S3 Se1 Ti1 Zr1 (P3m1), substitutional vanadium on the Zr site, 1-in-4 replacement
functional: PET-OMat-S (machine-learned potential)
remark: doubtful: it includes the strain energy of another functional's geometry
substitutional energy: 2.50 eV

WRuSi (P31m), Al substituting for Si (3-fold site), 1 in 9
functional: r2SCAN+SOC
remark: doubtful: it includes the strain energy of another functional's geometry
substitutional energy: 0.95 eV